| Compound | Case | Method | Remark | Result |
|---|---|---|---|---|
| pristine Mo(110) | reaction Mo(CO)6 → Mo(CO)6* (between the inhibitors) at a full inhibitor layer of iodoethane (bound by EtI → C2H5* + I*; 2.6 per nm²), 1.54 nm² supercell, gas pressure 10 Pa | transition-state theory on rev-vdW-DF2//r²SCAN+rVV10 | not checked against measurements; from a constrained structure, not a true saddle; the inhibitors move aside, over an unknown barrier; the top is only an upper limit; the top may be a constrained point on the way into the layer; with estimated vibrations | Arrhenius activation energy of the reaction from the adsorbed state (250 °C) 0.38 eV; log10 of the rate constant of the reaction from the adsorbed state in s⁻¹ (250 °C) 9.9; log10 of the reverse rate constant in s⁻¹ (250 °C) -8.7; log10 of the reaction probability per collision (250 °C) -5.9 |
| pristine W(110) | reaction Hf(NMe2)4 → C8H23HfN4* + H* (by C-H scission; Hf(NMe2)4 = tetrakis(dimethylamido)hafnium) at a full inhibitor layer of tris(dimethylamino)(methyl)silane (bound by SiMe(NMe2)3 → SiC5H15N2* + C2H6N*; 1.3 per nm²), 1.48 nm² supercell, gas pressure 10 Pa | transition-state theory on rev-vdW-DF2//r²SCAN+rVV10 | not checked against measurements; an unconfirmed saddle; the inhibitors move aside, over an unknown barrier; with estimated vibrations | Arrhenius activation energy of the reaction from the adsorbed state (250 °C) 1.67 eV; log10 of the rate constant of the reaction from the adsorbed state in s⁻¹ (250 °C) -7.5; log10 of the reaction probability per collision (250 °C) -20.0 |
| bare (100) face of TiN | reaction [C3H3N2]* + Ru(tmm)(CO)3 → [C3H3N2]Ru(tmm)(CO)2* + CO (Ru(tmm)(CO)3 = tricarbonyl(trimethylenemethane)ruthenium) at a full inhibitor layer of imidazole (bound by imidazole → C3H3N2* + ½ H2; 3.9 per nm²), less one molecule per cell,, 1.78 nm² supercell, gas pressure 10 Pa | transition-state theory on optB88-vdW//r²SCAN+rVV10 | not checked against measurements; an unconfirmed saddle; with estimated vibrations | Arrhenius activation energy of the reaction from the adsorbed state (250 °C) 1.31 eV; log10 of the rate constant of the reaction from the adsorbed state in s⁻¹ (250 °C) 0.4; log10 of the reverse rate constant in s⁻¹ (250 °C) 7.6; log10 of the reaction probability per collision (250 °C) -5.3 |
| amorphous HfO$_{2}$ with 6.7 OH per 100 Å² of surface | reaction O-H* + MoO2Cl2 → O-MoO2Cl* + HCl at a full inhibitor layer of bis(dimethylamino)dimethylsilane (bound by SiMe2(NMe2)2 + H* → SiC4H12N* + C2H7N; 1.7 per nm²), less one molecule per cell,, 1.19 nm² supercell, gas pressure 10 Pa | transition-state theory on r²SCAN+rVV10 | not checked against measurements; a lower path may exist; from a constrained structure, not a true saddle; includes a rearrangement of the surface; one patch of a glass that a learned potential made; the top may be a constrained point on the way into the layer; with estimated vibrations | Arrhenius activation energy of the reaction from the adsorbed state (400 °C) 0.85 eV; log10 of the prefactor of the reaction from the adsorbed state in s⁻¹ (400 °C) 13.2; log10 of the rate constant of the reaction from the adsorbed state in s⁻¹ (400 °C) 6.8; log10 of the reverse rate constant in s⁻¹ (400 °C) 10.0; log10 of the reaction probability per collision (400 °C) -0.3 |
| amorphous SiO$_{2}$ with 4.1 OH per 100 Å² of surface | reaction O-H* + Y(MeCp)3 → O-Y(MeCp)2* + MeCpH (Y(MeCp)3 = tris(methylcyclopentadienyl)yttrium), 1.45 nm² supercell, gas pressure 10 Pa | transition-state theory on HSE06-D3(BJ)//r²SCAN+rVV10 | r2SCAN+rVV10 missed its lab check on sticking probabilities; one patch of a glass that a learned potential made; the slab has a lower form | Arrhenius activation energy of the reaction from the adsorbed state (250 °C) 0.44 eV; log10 of the rate constant of the reaction from the adsorbed state in s⁻¹ (250 °C) 8.6; log10 of the reverse rate constant in s⁻¹ (250 °C) 4.4; log10 of the reaction probability per collision (250 °C) 0.0 |
| pristine Cu(100) | reaction Ru(tmm)(CO)3 → Ru(tmm)(CO)2* + CO* (Ru(tmm)(CO)3 = tricarbonyl(trimethylenemethane)ruthenium) at a full inhibitor layer of butanethiol (bound by BuSH → C4H9S* + ½ H2; 5.9 per nm²), less one molecule per cell,, 1.01 nm² supercell, gas pressure 10 Pa | transition-state theory on optB88-vdW//r²SCAN+rVV10 | not checked against measurements; the reference layer relaxed to a lower form; with estimated vibrations | Arrhenius activation energy of the reaction from the adsorbed state (250 °C) 1.61 eV; log10 of the rate constant of the reaction from the adsorbed state in s⁻¹ (250 °C) -2.7; log10 of the forward rate per site in s⁻¹, ignoring the reverse reaction (250 °C) -12.0 |
| amorphous MoO$_{3}$ with 4.1 OH/nm² (model of the native oxide on Mo) | reaction [C2H5O]* + MoO2Cl2 → Cl* + [C2H5O]MoO2Cl at a full inhibitor layer of ethanol (bound by EtOH + OH* → C2H5O* + H2O; 3.4 per nm²), less one molecule per cell,, 1.46 nm² supercell, gas pressure 10 Pa | transition-state theory on HSE06-D3(BJ)//r²SCAN+rVV10 | not checked against measurements; from a constrained structure, not a true saddle; one patch of a glass that a learned potential made; the constraint may raise the top; the products lie above the transition state; with estimated vibrations | Arrhenius activation energy of the reaction from the adsorbed state (400 °C) 0.49 eV; log10 of the rate constant of the reaction from the adsorbed state in s⁻¹ (400 °C) 9.6; log10 of the reaction probability per collision (400 °C) -3.4 |
| amorphous TiO$_{2}$ with 4.1 OH per 100 Å² of surface | reaction O-H* + TiCl4 → O-TiCl3* + HCl at a full inhibitor layer of (dimethylamino)trimethylsilane (bound by SiMe3(NMe2) + H* → SiC3H9* + C2H7N; 3.4 per nm²), less one molecule per cell,, 1.46 nm² supercell, gas pressure 10 Pa | transition-state theory on rev-vdW-DF2//r²SCAN+rVV10 | not checked against measurements; one patch of a glass that a learned potential made; with estimated vibrations | Arrhenius activation energy of the reaction from the adsorbed state (250 °C) 0.65 eV; log10 of the rate constant of the reaction from the adsorbed state in s⁻¹ (250 °C) 6.8; log10 of the reverse rate constant in s⁻¹ (250 °C) 6.9; log10 of the reaction probability per collision (250 °C) -4.6 |
| bare Ru(0001) | reaction NiCp2 → C10H9Ni* + H* (by C-H scission; NiCp2 = bis(cyclopentadienyl)nickel) at a full inhibitor layer of (dimethylamino)trimethylsilane (bound by SiMe3(NMe2) → SiC5H14N* + ½ H2; 1.9 per nm²), 1.57 nm² cell, gas at 10 Pa | transition-state theory on r²SCAN+rVV10 | not checked against measurements; from a constrained structure, not a true saddle; the inhibitors move aside, over an unknown barrier; the top may be a constrained point on the way into the layer; with estimated vibrations | Arrhenius activation energy of the reaction from the adsorbed state (250 °C) 0.77 eV; log10 of the prefactor of the reaction from the adsorbed state in s⁻¹ (250 °C) 12.1; log10 of the rate constant of the reaction from the adsorbed state in s⁻¹ (250 °C) 4.7; log10 of the reverse rate constant in s⁻¹ (250 °C) 0.8; log10 of the reaction probability per collision (250 °C) -8.1 |
| Si0.5Ge0.5(100)-(2×1), with one H on each dimer atom | reaction Ge-H* + MoCl5 → Ge-MoCl4* + HCl, 1.22 nm² cell, gas at 10 Pa | transition-state theory on optB88-vdW//r²SCAN+rVV10 | r2SCAN+rVV10 missed its lab check on sticking probabilities; one random arrangement of the alloy | Arrhenius activation energy of the reaction from the adsorbed state (250 °C) 0.56 eV; log10 of the rate constant of the reaction from the adsorbed state in s⁻¹ (250 °C) 7.0; log10 of the reverse rate constant in s⁻¹ (250 °C) 8.8; log10 of the reaction probability per collision (250 °C) -1.1 |
| amorphous Si3N4 with 4.3 NH2 and 4.3 NH per nm² | reaction N-H* + Ru(EtCp)2 → N-Ru(EtCp)* + EtCpH (Ru(EtCp)2 = bis(ethylcyclopentadienyl)ruthenium) at a full inhibitor layer of pinacolborane (bound by HBpin + H* → BC6H12O2* + H2; 1.7 per nm²), 1.16 nm² cell, gas at 10 Pa | transition-state theory on optB88-vdW//r²SCAN+rVV10 | not checked against measurements; its edge-sharing tetrahedra may be unusually reactive; one patch of a glass that a learned potential made; the slab has a lower form; with estimated vibrations | Arrhenius activation energy of the reaction from the adsorbed state (250 °C) 2.32 eV; log10 of the rate constant of the reaction from the adsorbed state in s⁻¹ (250 °C) -9.4; log10 of the reverse rate constant in s⁻¹ (250 °C) 9.7; Arrhenius activation energy of desorption of the gaseous product (250 °C) 1.09 eV; log10 of the rate constant of desorption of the gaseous product in s⁻¹ (250 °C) 7.9; log10 of the reaction probability per collision (250 °C) -21.1 |
| bare Co(0001) | reaction RuCp2 → C10H9Ru* + H* (by C-H scission; RuCp2 = bis(cyclopentadienyl)ruthenium), 0.84 nm² cell, gas at 10 Pa | transition-state theory on rev-vdW-DF2//r²SCAN+rVV10 | this method missed its lab check on sticking probabilities; a higher saddle may lie on the way; crowded by its periodic images; the adsorbed molecule has a nearly broken bond; with estimated vibrations | Arrhenius activation energy of the reaction from the adsorbed state (250 °C) 0.53 eV; log10 of the rate constant of the reaction from the adsorbed state in s⁻¹ (250 °C) 6.5 |
| clean C54-TiSi$_{2}$(001) | reaction Hf(NMe2)4 → C8H23HfN4* + H* (by C-H scission; Hf(NMe2)4 = tetrakis(dimethylamido)hafnium) at a full inhibitor layer of ethanol (bound by EtOH → C2H5O* + H*; 5.1 per nm²), less one molecule per cell,, 1.57 nm² supercell, gas pressure 10 Pa | transition-state theory on rev-vdW-DF2//r²SCAN+rVV10 | not checked against measurements; a lower path may exist; the inhibitors move aside, over an unknown barrier; the slab has a lower form; with estimated vibrations | Arrhenius activation energy of the reaction from the adsorbed state (250 °C) 1.61 eV; log10 of the rate constant of the reaction from the adsorbed state in s⁻¹ (250 °C) -7.5; log10 of the reaction probability per collision (250 °C) -21.8 |
| m-ZrO$_{2}$($\bar{1}$11) hydroxylated with 4.5 bridging OH nm⁻² | reaction [C2H5O]* + Ru(tmm)(CO)3 → [C2H5O]Ru(tmm)(CO)2* + CO (Ru(tmm)(CO)3 = tricarbonyl(trimethylenemethane)ruthenium) at a full inhibitor layer of ethanol (bound by EtOH + OH* → C2H5O* + H2O; 4.5 per nm²), 1.33 nm² supercell, gas pressure 10 Pa | transition-state theory on rev-vdW-DF2//r²SCAN+rVV10 | not checked against measurements; an unconfirmed saddle; with estimated vibrations | Arrhenius activation energy of the reaction from the adsorbed state (250 °C) 2.32 eV; log10 of the rate constant of the reaction from the adsorbed state in s⁻¹ (250 °C) -9.3; log10 of the reverse rate constant in s⁻¹ (250 °C) 10.5; log10 of the reaction probability per collision (250 °C) -23.9 |
| bare CoSi2(111), ending in a Si-Co-Si trilayer | reaction [C6H6N]* + MoCl5 → Cl* + [C6H6N]MoCl4 at a full inhibitor layer of aniline (bound by aniline → C6H6N* + H*; 3.6 per nm²), less one molecule per cell,, 1.10 nm² cell, gas at 10 Pa | transition-state theory on optB88-vdW//r²SCAN+rVV10 | not checked against measurements; from a constrained structure, not a true saddle; with estimated vibrations | Arrhenius activation energy of the reaction from the adsorbed state (400 °C) 0.27 eV; log10 of the rate constant of the reaction from the adsorbed state in s⁻¹ (400 °C) 11.2; log10 of the reaction probability per collision (400 °C) 0.0 |
| (0001) surface of wurtzite CoO bearing 5.7 bridging OH groups per square nanometre, representing cobalt native oxide | reaction O-H* + MoO2Cl2 → O-MoO2Cl* + HCl at a full inhibitor layer of aniline (bound by aniline + OH* → C6H6N* + H2O; 3.6 per nm²), 1.40 nm² supercell, gas pressure 10 Pa | transition-state theory on optB88-vdW//r²SCAN+rVV10 | not checked against measurements; this method nearly closes the oxide's gap; with estimated vibrations | Arrhenius activation energy of the reaction from the adsorbed state (400 °C) 0.75 eV; log10 of the rate constant of the reaction from the adsorbed state in s⁻¹ (400 °C) 7.6; log10 of the reverse rate constant in s⁻¹ (400 °C) 9.2; Arrhenius activation energy of desorption of the gaseous product (400 °C) 0.46 eV; log10 of the rate constant of desorption of the gaseous product in s⁻¹ (400 °C) 12.2; log10 of the reaction probability per collision (400 °C) 0.0 |